| formula | space group | method | calculated bandgap energy [eV] |
|---|---|---|---|
| As3Be3Sc | #148 | DFT-r2SCAN | 0.20 |
| HfO4Ta | #12 | r2SCANh | 1.14 |